Calculated properties

## HfIrAu in Cmcm
OFR2 results
volume per atom: 17 Å^3/atom

## monoclinic C3Br5AuClN in P21/m, #11
r2SCAN+D3(BJ) results
remark: doubtful: the cell's symmetry or starting geometry may have kept it from a lower structure
volume per atom: 25 Å^3/atom

## C10H10F6IN2P in C2/m, -0.5% biaxial strain in the (100) plane
r2SCAN+D3(BJ) results
maximum distance from P to its first-shell neighbors: 1.619 Å

## Hf2ScN in P63/mmc
PBEsol results
electronic DOS in a window of about ±0.2 eV centered on the Fermi energy: 1.046 states/eV per atom

## tetragonal K3Na2AuO2Te in P-4m2, #115
HSE06 results
electron effective mass m*: 1.00 m_e

## tetragonal Na2SiMoN4 in I-4, #82
vdW-DF-C09 results
volume per atom: 14 Å^3/atom

## CdZn3Se3Te in Ima2
GAM results
volume per atom: 28 Å^3/atom

## RhPd4Zn5 in P4/mmm, +3% uniaxial strain along [001]
r2SCAN results
electronic DOS in a window of about ±0.2 eV centered on the Fermi energy: 0.334 states/eV per atom
ΔE vs. the undeformed cell: 4.911 meV/atom
uniaxial stress (tension positive): 2.492 GPa

## trigonal LuScS2 in P-3m1, #164
PET-OMat-S (machine-learned potential) results
lowest zone-centre optic mode frequency (negative when imaginary): 44.36 cm^-1

## monoclinic Cs4MgCdGe2 in C2/m, #12
PBEsol results
θD from elastic constants: 113.6 K

## orthorhombic Na2AgAuTe2 in Amm2, #38
HSE06 results
remark: doubtful: it includes the strain energy of another functional's geometry
enthalpy of formation: -0.6 eV/atom

## tetragonal VTl2F4 in I4/mmm, #139, biaxial ε∥ = -2%, (110) plane
r2SCAN results
electronic DOS in a window of about ±0.2 eV centered on the Fermi energy: 0.135 states/eV per atom
spin polarization near the Fermi level: 85.74 %
maximum site-projected spin moment: 2.649 μB
ΔE vs. the undeformed cell: 3.459 meV/atom
average in-plane stress (tensile positive): -1.471 GPa